Simulation summary

Crystal, Space group, Functional, Remark, Relative energy E_rel (reference: Immm structure) [meV per atom]
TiMo3, Fm-3m, HSE, doubtful: it includes the strain energy of another functional's geometry, 49.58
LaO2, I41/amd, PET-OMat-S (machine-learned potential), -, 355.3
Ti3Ru, P4/mmm, LDA (VWN), doubtful: it includes the strain energy of another functional's geometry, 45.74
CaO2, I41/amd, r²SCAN+rVV10, doubtful: it includes the strain energy of another functional's geometry, 835.0